Computed values

r2SCAN run on Pca2₁ HfO₂ with 3.12% Ca on cation sites, compensated by vacancies on 1.56% of O sites, unstressed, a single quasi-random Hf₃₁CaO₆₃ supercell, uniform P reversal in which polar and spacer layers trade places (remark: not checked against measurements; another path to the same state is lower) finished: transition-state energy for polarization switching, relative to the initial polar state = 74.5 meV per formula unit
PBE0-D3(BJ)//ωB97X-D3(BJ) run on ionizing collision of an electron with a free TeO₂Cl₂ molecule producing TeOCl₂ + O⁺ + 2e (remark: not checked against measurements) finished: thermochemical onset at 0 K = 15.72 eV